DFT results

formula & symmetry & theory & CIELAB lightness & CIELAB red-green coordinate a* & colour coordinate b* & CIELAB chroma C* \\
\hline
Sc$_2$Fe$_5$C$_4$ & No. 69 & r²SCAN & 76 & 1 & 2 & 2 \\
Au$_2$Al$_2$Bi & No. 139 & r²SCAN & 87 & 1 & 1 & 1 \\